r²SCAN gives the Σ3 (111)[1-10] symmetric tilt grain boundary in fluorite CoSi2 (laterally clamped tension normal to the boundary at 0 K, bicrystal with 30 sites, least width 3.8 Å, boundary spacing 15 Å, 450 eV energy cutoff, clean bicrystal length as gauge length, tension counted positive) (remark: a lower structure of the boundary may exist; the cell has a further fault beside this boundary) a σnn(ε = 0%) of 0.1 GPa, a σnn(ε = 3%) of 10.0 GPa, a σnn(ε = 6%) of 18.0 GPa, a σnn(ε = 9%) of 24.0 GPa, a σnn(ε = 12%) of 27.8 GPa and a σnn(ε = 13.5%) of 28.7 GPa.
RPBE gives the Σ99 (771)[1-10] symmetric tilt grain boundary in fcc Cu (laterally clamped tension normal to the boundary at 0 K, bicrystal with 66 sites, least width 2.5 Å, boundary spacing 12 Å, 450 eV energy cutoff, clean bicrystal length as gauge length, tension counted positive) (remark: a lower structure of the boundary exists) a σnn(ε = 0%) of 0.2 GPa, a σnn(ε = 3%) of 4.3 GPa and a σnn(ε = 6%) of 7.1 GPa.
RPBE gives the Σ3 (111)[1-10] symmetric tilt grain boundary in L12 Al3Sc (laterally clamped tension normal to the boundary at 0 K, bicrystal with 40 sites, least width 5.8 Å, boundary spacing 12 Å, 450 eV energy cutoff, clean bicrystal length as gauge length, tension counted positive) (remark: not fully relaxed) a σnn(ε = 21%) of 8.6 GPa.
r²SCAN gives the Σ3 (112) symmetric tilt grain boundary about [1-10] in CsCl-type NiAl (laterally clamped tension normal to the boundary at 0 K, bicrystal with 44 sites, least width 4.0 Å, boundary spacing 13 Å, 450 eV energy cutoff, clean bicrystal length as gauge length, tension counted positive) a σnn(ε = 0%) of -0.3 GPa, a σnn(ε = 3%) of 7.6 GPa, a σnn(ε = 6%) of 14.0 GPa, a σnn(ε = 9%) of 19.1 GPa, a σnn(ε = 12%) of 22.7 GPa and a σnn(ε = 15%) of 25.0 GPa.